Simulation summary

Formula & Symmetry & Case & Method & Remark & Result & expt. \\
\hline
K$_{2}$PdC$_{2}$ & P$\bar{3}$m1, trigonal & (10$\bar{1}$0)-plane biaxial strain: -0.75% & PET-OMAD-S (machine-learned potential) & - & energy relative to the unstrained cell 1.426 meV/atom; mean in-plane stress, positive in tension -1.237 GPa & - \\
3R-CuAlO$_{2}$ & - & - & SevenNet-0 (machine-learned potential) & - & energy relative to the P3m1 structure -445.8 meV/atom & - \\
IrPdSi$_{2}$ & Pmm2, orthorhombic & - & PET-OMat-S (machine-learned potential) & doubtful: it relaxed to a cell whose proportions differ from the given one's by over 8% & formation energy -0.51 eV/atom & - \\
Ca4Bi2PN & Amm2 & - & GGA-PBEsol & - & density of states within about 0.2 eV of the Fermi level 0.222 states/eV per atom & - \\
NdAlO$_{3}$ & R$\bar{3}$c, rhombohedral & - & GGA-PBE & - & formation energy -3.25 eV/atom & formation enthalpy -1794.1 kJ/mol (perovskite, 298 K) \\
ordered Hf$_{0.5}$Zr$_{0.5}$SnS$_{4}$ & P3m1, trigonal & - & PET-OMAD-S+D3(BJ) (machine-learned potential) & - & bulk modulus 45 GPa & - \\
YScSi$_{2}$O$_{7}$ & C2, monoclinic & (001)-plane biaxial strain: +3.6% & r2SCAN+D3(BJ)-ATM & - & calculated band gap 4.94 eV & - \\
ordered Sn$_{0.5}$Ge$_{0.5}$S$_{0.25}$Se$_{0.75}$ & Pm, monoclinic & +2.4% uniaxial deformation along [100] & rev-vdW-DF2 & - & longest distance from Ge to its first shell of neighbours 2.636 Å; mean transverse strain -0.683 % & - \\